Q: What does rev-vdW-DF2//r²SCAN+rVV10 give for the reaction [C2H3O2]* + Ru(tmm)(CO)3 → [C2H3O2]Ru(tmm)(CO)2* + CO (Ru(tmm)(CO)3 = tricarbonyl(trimethylenemethane)ruthenium) at a full inhibitor layer of acetic acid (bound by AcOH + OH* → C2H3O2* + H2O; 0.7 per nm²) on amorphous SiO₂ with a methylated surface, used as a model of SiOCH, having 2.8 Si-CH₃ and 1.4 OH per square nanometer (1.45 nm² periodic slab model) (remark: not checked against measurements; an unconfirmed saddle; one patch of a glass that a learned potential made; the slab may have a lower form)?
A: The transition-state energy (relative to the separated reactants) is 1.58 eV and the activation barrier (from the adsorbed state) is 2.04 eV.

Task: estimate the r²SCAN+rVV10 result for the reaction O-H* + MoF6 → O-MoF5* + HF at a full inhibitor layer of bis(dimethylamino)dimethylsilane (bound by SiMe2(NMe2)2 + H* → SiC4H12N* + C2H7N; 1.8 per nm²), less one molecule per cell, on amorphous Al₂O₃ with 7.2 OH/nm² (1.11 nm² periodic slab model) (remark: not checked against measurements; one patch of a glass that a learned potential made; the slab has a lower form).
Answer: transition-state energy (relative to the separated reactants) -0.75 eV, activation barrier (from the adsorbed state) 0.52 eV, shift of the transition-state energy by the inhibitor (inhibited less uninhibited surface, each at its best site) 0.50 eV, reaction energy (from the separated reactants to the adsorbed products) -1.86 eV and reaction energy (from the separated reactants to the separated products) -1.23 eV

Task: estimate the r²SCAN+rVV10 result for the reaction Hf(NMe2)4 → Hf(NMe2)3* + NMe2* (Hf(NMe2)4 = tetrakis(dimethylamido)hafnium) at a full inhibitor layer of N,N-dimethylaniline (bound by PhNMe2 → C8H10N* + ½ H2; 1.9 per nm²) on bare Ru(0001) (1.57 nm² cell) (remark: not checked against measurements; from a constrained structure, not a true saddle; the inhibitors move aside, over an unknown barrier).
Answer: transition-state energy (relative to the separated reactants) 1.14 eV, activation barrier (from the adsorbed state) 2.07 eV and shift of the transition-state energy by the inhibitor (inhibited less uninhibited surface, each at its best site) 4.33 eV

Q: What does optB88-vdW//r²SCAN+rVV10 give for the reaction [C2F3O2]* + MoCl5 → Cl* + [C2F3O2]MoCl4 at a full inhibitor layer of CF3COOH (bound by CF3COOH + NH2* → C2O2F3* + NH3; 3.4 per nm²) on amorphous Si3N4 with 4.3 NH2 and 4.3 NH per nm² (1.16 nm² cell) (remark: not checked against measurements; its edge-sharing tetrahedra may be unusually reactive; one patch of a glass that a learned potential made; the slab has a lower form)?
A: The transition-state energy (relative to the separated reactants) is 1.14 eV, the activation barrier (from the adsorbed state) is 1.96 eV, the reaction energy (from the separated reactants to the adsorbed products) is -0.41 eV and the reaction energy (from the separated reactants to the separated products) is 0.30 eV.

Task: estimate the optB88-vdW//r²SCAN+rVV10 result for the reaction Mo(C6H6)2 → C12H11Mo* + H* (by C-H scission) at a full inhibitor layer of bis(dimethylamino)dimethylsilane (bound by SiMe2(NMe2)2 → SiC4H12N* + C2H6N*; 1.3 per nm²), less one molecule per cell, on bare W(110) slab (1.48 nm² periodic slab model) (remark: not checked against measurements; a structure isn't fully relaxed).
Answer: transition-state energy (relative to the separated reactants) -2.92 eV, shift of the transition-state energy by the inhibitor (inhibited less uninhibited surface, each at its best site) -0.06 eV and reaction energy (from the separated reactants to the adsorbed products) -3.55 eV

Task: estimate the optB88-vdW//r²SCAN+rVV10 result for the reaction O-H* + Hf(NMe2)4 → O-Hf(NMe2)3* + HNMe2 (Hf(NMe2)4 = tetrakis(dimethylamido)hafnium) at a full inhibitor layer of chlorotrimethylsilane (bound by SiMe3Cl + H* → SiC3H9* + HCl; 2.5 per nm²), less one molecule per cell, on amorphous HfO2 with 6.7 OH per nm² (1.19 nm² cell) (remark: not checked against measurements; from a constrained structure, not a true saddle; one patch of a glass that a learned potential made).
Answer: transition-state energy (relative to the separated reactants) -1.10 eV and shift of the transition-state energy by the inhibitor (inhibited less uninhibited surface, each at its best site) 0.91 eV

Q: What does rev-vdW-DF2//r²SCAN+rVV10 give for the reaction [C4H10N]* + Hf(NMe2)4 → NMe2* + [C4H10N]Hf(NMe2)3 (Hf(NMe2)4 = tetrakis(dimethylamido)hafnium) at a full inhibitor layer of butylamine (bound by BuNH2 → C4H10N* + ½ H2; 6.1 per nm²), less one molecule per cell, on bare Cu(111) slab (1.48 nm² periodic slab model) (remark: not checked against measurements; a higher saddle may lie on the way; an inhibitor lifts off the surface, over an unknown barrier; includes a rearrangement of the surface; the top may be a constrained point on the way into the layer)?
A: The transition-state energy (relative to the separated reactants) is 1.23 eV.

Q: What does rev-vdW-DF2//r²SCAN+rVV10 give for the reaction HfCl4 → HfCl3* + Cl* at a full inhibitor layer of ethanol (bound by EtOH → C2H5O* + ½ H2; 6.7 per nm²), less one molecule per cell, on bare TiN(100) slab (1.78 nm² periodic slab model) (remark: not checked against measurements; the top may be a constrained point on the way into the layer)?
A: The transition-state energy (relative to the separated reactants) is -0.19 eV and the shift of the transition-state energy by the inhibitor (inhibited less uninhibited surface, each at its best site) is 1.48 eV.